DFT results

crystal & system & functional & shift of the vacuum level by the adsorbate (relative to the adsorbate-free surface) [eV] \\
\hline
α-cristobalite SiO₂(101) with 4.9 Q³ silanols/nm² & intact adsorbed TiF4, at a coverage of 0.61/nm² & r2SCAN on r2SCAN+rVV10 geometries & 0.44 \\